compound  space group  system  theory  remark  ΔH_f [eV/atom]
Zr4As5P3  Pm  -  DFT (PBEsol)  doubtful: it includes the strain energy of another functional's geometry  -0.96
TaNbP2  Imm2  -  MS2  doubtful: it includes the strain energy of another functional's geometry  -0.98
Ga2OTeI2  Pmm2  -  r2SCAN meta-GGA  doubtful: it includes the strain energy of another functional's geometry  -0.58
MgGeN2  R-3m  -  vdW-DF-C09  -  -0.74
PbSnO2Se  P4/mmm  -  DFT (PBE)  -  -0.81
Sc4Te3Se3  -  two-dimensional (2D) nanosheet  MACE-MPA-0 (machine-learned potential)  -  -1.42
CdHg3S3Se  Amm2  -  PET-MAD-S 1.6 (machine-learned potential)  -  -0.37
MgCd3S2Se2  P3m1  -  DFT (PBEsol)  doubtful: it includes the strain energy of another functional's geometry  -0.74
In2GaAs2Sb  Imm2  -  SCAN  -  -0.27
SnZnTe2  P-4m2  -  DFT (PBEsol)  -  -0.10
RuCo7  Cmm2  -  PET-OMat-S (machine-learned potential)  -  0.07
MoTiS4  P-3m1  -  PBE+D3(BJ)  -  -1.13